Crystal & Space group & System & Functional & Remark & Result \\
\hline
WPd2 & Immm & - & PBEsol & - & density 15.04 g/cm³; mean distance to the nearest neighbour 2.708 Å; lattice constant a 2.741 Å; lattice constant b 3.915 Å; lattice constant c 8.162 Å; mean distance from the Pd site to its 12 nearest neighbours 2.744 Å \\
Zn₂AgMg & I-4m2 & - & PBEsol & - & lattice constant a 4.086 Å; lattice constant c 7.579 Å; density 6.902 g/cm³; mean distance to the nearest neighbour 2.786 Å \\
zircon-type hafnium orthosilicate & - & +0.5% [001] uniaxial strain & SevenNet-l3i5 (machine-learned potential) & - & energy relative to the unstrained cell 0.301 meV/atom; uniaxial stress, positive in tension 1.776 GPa \\
W4SeTe7 & Cm & - & DD-RSH-CAM & - & calculated band gap 1.1 eV \\
CsHgInCl6 & P312 & - & LDA & - & mean electronic relative permittivity 2.961; long-wavelength refractive index (mean over directions) 1.721; birefringence (extraordinary less ordinary index) -0.159; lowest optical phonon at the zone centre (negative if imaginary) 27.94 cm⁻¹ \\
YSc3S8 & P1 & - & HSE06 & - & calculated smallest direct gap 2.687 eV \\
SrBaSe₂O₈ & R-3 & - & MACE-MPA-0+D3(BJ) (machine-learned potential) & - & elastic constant C44 32.14 GPa; Poisson's ratio (Hill average) 0.316; longitudinal speed of sound in a polycrystal 4.042 km/s; transverse speed of sound in a polycrystal 2.097 km/s; elastic Debye temperature 277.6 K \\
Al₂ZnHf & P4/mmm & - & LDA & - & formation energy -0.4 eV/atom \\
Cd₂GeSn₃Se₆ & C2/m & - & r²SCAN & - & formation energy -0.4 eV/atom \\
MoSi2-type PdTi₂ & I4/mmm & - & LDA & - & lowest optical phonon at the zone centre (negative if imaginary) 160.2 cm⁻¹ \\
Cu₂AgAsTe₄ & I-42m & - & HSE06 & doubtful & calculated smallest direct gap 0.290 eV \\
RbFr₂H₃ & I4/mmm & - & PBEsol & - & electron effective mass 0.41 m_e \\
WMoRu2 & Pmmm & - & revTPSS & - & density of states within about 0.2 eV of the Fermi level 1.029 states/eV per atom; mean Fermi velocity 4.900 10⁵ m/s \\
Zn₃MgS₂Te₂ & Pm & - & PET-OMAD-S (machine-learned potential) & - & bulk modulus 54 GPa \\
ZnCa₃O₄ & Pm & - & HSE06 & - & calculated band gap 3.4 eV \\
double perovskite TaLa₂NaO₆ & - & (010) biaxial strain, ε = -1.6% & r²SCAN & without LO-TO splitting & highest zone-center phonon 744 cm-1 \\
NOClF4 & I4cm & at 3 GPa & r2SCAN+D3(BJ) & - & lattice constant a 5.958 Å; lattice constant c 9.952 Å; density 2.660 g/cm³; mean distance to the nearest neighbour 1.588 Å; shortest distance from Cl to its first shell of neighbours 1.734 Å; longest distance from Cl to its first shell of neighbours 1.880 Å \\
WNbS₃Se & P3m1 & - & HSE06+D3(BJ) & - & bulk modulus 71 GPa \\
LiHSe & R3m & - & PBEsol & - & density 3.193 g/cm³; mean distance to the nearest neighbour 1.820 Å; lattice constant a 4.218 Å; lattice constant c 8.799 Å; mean distance from the Li site to its 3 nearest neighbours 2.473 Å \\
Sn₂Ru₂LaSc & P4mm & - & r²SCAN & - & resistivity times mean free path, ρλ (along c) 40.01 10⁻¹⁶ Ω m² \\
NaAuP2 & Cm & - & PBEsol & doubtful; without LO-TO splitting & highest zone-center phonon 475 cm-1 \\
GaAgAu₅ & P4/mmm & - & PBEsol & without LO-TO splitting & highest zone-center phonon 204 cm-1 \\
SnGe₂Si₅ & Pmm2 & (100) biaxial strain, ε = -2.4% & LDA & - & lowest optical phonon at the zone centre (negative if imaginary) 64.77 cm⁻¹ \\
Tl₄CdP₄S & R3m & keeping the CdIn₄P₄S lattice & PET-OMAD-S (machine-learned potential) & - & lowest optical phonon at the zone centre (negative if imaginary) 25.19 cm⁻¹ \\
In₃PdRh₂Mg₃ & P-62m & - & mBEEF & - & volume 17 Å³/atom \\
Mg₄Cd₂S₅O & Cm & - & MACE-MPA-0 (machine-learned potential) & - & formation energy -1.3 eV/atom \\
Ga₂ZnMgSr & I-4m2 & (110) biaxial strain, ε = +1.5% & vdW-DF-cx & - & calculated band gap 0.0 eV \\
CsClF & I4/mmm & - & SG4 & - & calculated band gap 3.3 eV \\
Pt₃Mg₃Ge & R-3m & - & PBEsol & - & lowest optical phonon at the zone centre (negative if imaginary) -38.88 cm⁻¹ \\
Zn₃Mg₂S₂Te₃ & R3m & - & PBEsol & - & volume 26 Å³/atom \\
Ta₆CN₅ & Amm2 & - & PBEsol & - & bulk modulus 322 GPa \\
Ba₃Br₂Cl₄ & Amm2 & - & MACE-MPA-0+D3(BJ) (machine-learned potential) & - & formation energy -2.7 eV/atom \\